DFT results

## TiCoSi [P-62m], Mn substituting for Si (next to 6 Co and 3 Ti), 1 in 9
r²SCAN results
electronic density of states near the Fermi level (within about 0.4 eV): 0.627 states/eV per atom
spin polarisation of the electronic states near the Fermi level: 0.65 %
net magnetic moment of the simulation cell (spin only): 1.973 μB
maximum spin magnetic moment on a single atom: 2.733 μB

## Zr4CoGa [P4/mcc]
PBEsol results
electronic density of states near the Fermi level (within about 0.4 eV): 1.258 states/eV per atom

## post-perovskite calcium iridate, Cl_O defect (4-fold site), 1 in 18
HSE06 results
electronic density of states near the Fermi level (within about 0.4 eV): 0.272 states/eV per atom

## RuSb (010) surface [Pnma], 9.5 Å film
HSE06 results
electronic density of states near the Fermi level (within about 0.4 eV): 0.581 states/eV per atom

## TiNbMoCo [F-43m]
r²SCAN results
electronic density of states near the Fermi level (within about 0.4 eV): 0.568 states/eV per atom
spin polarisation of the electronic states near the Fermi level: 19.14 %

## NbS (niobium monosulfide) [P-3m1], Pd_Nb defect, 1 in 18
r²SCAN results
electronic density of states near the Fermi level (within about 0.4 eV): 0.540 states/eV per atom

## Zr2Ti3NbN6 [Pmm2]
mBEEF results
electronic density of states near the Fermi level (within about 0.4 eV): 0.418 states/eV per atom

## Mg4In4Sn [I4/mmm]
rMS-RPBEl results
electronic density of states near the Fermi level (within about 0.4 eV): 0.396 states/eV per atom

## BaW4O12 [Im-3m]
PBEsol results
electronic density of states near the Fermi level (within about 0.4 eV): 0.161 states/eV per atom

## SnGe6Si [Cm], neutral Si vacancy (next to 4 Ge), 48-atom cell
r²SCAN results
remark: doubtful: a label or description may not fit the structure that was computed
electronic density of states near the Fermi level (within about 0.4 eV): 0.126 states/eV per atom

## Ag7Cu [Cmmm], V_Cu (q = 0) defect, 32-atom cell
r²SCAN results
electronic density of states near the Fermi level (within about 0.4 eV): 0.250 states/eV per atom

## AgAl4 [I4/m], Ni_Al defect (site 1 of 2), 1 in 32
r²SCAN results
electronic density of states near the Fermi level (within about 0.4 eV): 0.324 states/eV per atom

## CaYNi2As2 [P63/mmc], Cu_Ni defect, 1 in 12
r²SCAN results
electronic density of states near the Fermi level (within about 0.4 eV): 0.463 states/eV per atom

## PdNb2S6 [C2/m], Cl_S defect (site 1 of 3), 8.33% Cl
r2SCAN+SOC results
electronic density of states near the Fermi level (within about 0.4 eV): 0.211 states/eV per atom

## Ta2NbV2N5 [P3m1], neutral Nb-on-Ta antisite (site 2 of 2), 40-atom cell
BEEF-vdW results
electronic density of states near the Fermi level (within about 0.4 eV): 0.162 states/eV per atom

## Ba5Ge2Bi [Fmmm], Si_Ge defect, 1 in 8
HSE06 results
electronic density of states near the Fermi level (within about 0.4 eV): 0.357 states/eV per atom

## Ta2W2VC5 [I4/mmm]
HSE06 results
electronic density of states near the Fermi level (within about 0.4 eV): 0.376 states/eV per atom

## 1T-niobium ditelluride
rev-vdW-DF2 results
electronic density of states near the Fermi level (within about 0.4 eV): 0.606 states/eV per atom

## MoIrCo2 [P4/mmm], neutral Co-on-Mo antisite, 32-atom cell
PBEsol results
electronic density of states near the Fermi level (within about 0.4 eV): 1.015 states/eV per atom
spin polarisation of the electronic states near the Fermi level: -7.53 %
net magnetic moment of the simulation cell (spin only): 9.521 μB
maximum spin magnetic moment on a single atom: 1.906 μB

## FeCo2S4 [I41/amd]
LDA results
electronic density of states near the Fermi level (within about 0.4 eV): 0.738 states/eV per atom

## Ru2CoCu4Al [R3m], Mn_Ru defect (next to 3 Al, 1 Co, 7 Cu and 3 Ru), 1 in 8
AM05 results
electronic density of states near the Fermi level (within about 0.4 eV): 0.768 states/eV per atom
spin polarisation of the electronic states near the Fermi level: -19.64 %
net magnetic moment of the simulation cell (spin only): 12.72 μB
maximum spin magnetic moment on a single atom: 3.202 μB

## HfPtAl [P-62c], neutral Hf vacancy, 36-atom cell
HSE06 results
electronic density of states near the Fermi level (within about 0.4 eV): 0.350 states/eV per atom

## NbRhPtPd [I-4m2], Ir_Rh defect, 11.1% Ir
v2-sregTM results
electronic density of states near the Fermi level (within about 0.4 eV): 0.688 states/eV per atom

## NiAuSn6 [C2/m], As_Sn defect (site 3 of 4), 1 in 24
PBEsol results
electronic density of states near the Fermi level (within about 0.4 eV): 0.464 states/eV per atom

## Ti8C5 [R-3m], Rh_Ti defect (3-fold site), 1 in 16
LDA results
electronic density of states near the Fermi level (within about 0.4 eV): 0.532 states/eV per atom

## Ti5Zn4Al [P4/mmm]
PBEsol results
electronic density of states near the Fermi level (within about 0.4 eV): 0.966 states/eV per atom
maximum spin magnetic moment on a single atom: 0.000 μB

## H-phase Ti2AlN, Pb_Ti defect, 2.78% Pb
LDA results
electronic density of states near the Fermi level (within about 0.4 eV): 0.444 states/eV per atom

## HfZrGe2As2 [P4mm], Sb_As defect (5-fold site), 1 in 8
SCAN+rVV10 results
electronic density of states near the Fermi level (within about 0.4 eV): 0.316 states/eV per atom

## Fe3Pt4PdNi4 [Pm]
HSE06 results
electronic density of states near the Fermi level (within about 0.4 eV): 0.286 states/eV per atom
spin polarisation of the electronic states near the Fermi level: -28.61 %
maximum spin magnetic moment on a single atom: 3.692 μB

## Ba2Pt6BGe [R-3m]
HSE06 results
electronic density of states near the Fermi level (within about 0.4 eV): 0.223 states/eV per atom

## Nb2FeB2 [P4/mbm], V_Fe (q = 0) defect, 30-atom cell
r²SCAN results
electronic density of states near the Fermi level (within about 0.4 eV): 0.396 states/eV per atom
spin polarisation of the electronic states near the Fermi level: 19.81 %
net magnetic moment of the simulation cell (spin only): 9.781 μB
maximum spin magnetic moment on a single atom: 2.189 μB

## Mg2RhAl4Ge2 [C2/m], V_Al (q = 0) defect, 36-atom cell
r²SCAN results
electronic density of states near the Fermi level (within about 0.4 eV): 0.186 states/eV per atom